DFT results

C6N4 (ethenetetracarbonitrile) (P21/c)
functional: r2SCAN+D4
remark: doubtful: it includes the strain energy of another functional's geometry
formation enthalpy: 0.6 eV per atom

SrMgAuSi2 (I-4m2)
functional: r²SCAN
elastic constant C33: 155.6 GPa
elastic constant C44: 62.42 GPa
Poisson's ratio from the Hill-averaged bulk and shear moduli: 0.215
longitudinal wave velocity of the polycrystalline aggregate: 4.955 km/s
transverse sound velocity v_t of the polycrystalline aggregate: 2.987 km/s
θ_D from the mean sound velocity: 359.6 K

CsKGe2As2 (P3m1)
functional: LAK
atomic volume: 31 Å^3/atom

C3H3BrN2O3 (P21/m), external pressure of 6 GPa
functional: rVV10
atomic volume: 9 Å^3/atom

ordered Ba0.5Ca0.5N2 (C2), +1.5% shear, axes [001] and [010]
functional: PBEsol
calculated bandgap: 0.0 eV

RhBaSbO6 (P-31c), using the BaRhBiO6 cell parameters
functional: PBEsol
largest single-site spin moment (m_max): 1.013 Bohr magnetons

KMnCl3 (potassium manganese trichloride) (Pm-3m), (111) biaxial strain, ε = -1%
functional: PBEsol
remark: doubtful
reciprocal of the direction-averaged inverse hole effective mass: 0.975 m_e

TaK3Se4 (I-42m)
functional: PBEsol
atomic volume: 41 Å^3/atom

Fe13Ge3 (Pm-3m)
functional: HSE06
calculated bandgap: 0.0 eV

Ni5Pt6Co (Immm)
functional: r²SCAN
atomic volume: 13 Å^3/atom

InCo7 (Fm-3m), external pressure of 5 GPa
functional: PBEsol
average DOS within approximately ±0.2 eV of the Fermi level: 1.518 states/eV per atom
spin polarization around the Fermi energy: -74.22 %
largest single-site spin moment (m_max): 1.584 Bohr magnetons

Kr (krypton) (Fm-3m), external pressure of 1.5 GPa
functional: HSE06+D3
a: 5.426 Å
mass per unit volume: 3.485 g/cm^3
average distance from each atom to its closest neighbor: 3.836 Å
shortest bond length from Kr to its first coordination sphere: 3.836 Å
maximum distance from Kr to its first-shell neighbors: 3.836 Å
volumetric strain: -26.82 %
expt.: Kr (fcc, Fm-3m) at ambient pressure: a = 5.81 Å (below -157.39 C); Kr (solid, Fm-3m) at ambient pressure: density 2.801 g/cm³ (solid at the melting point)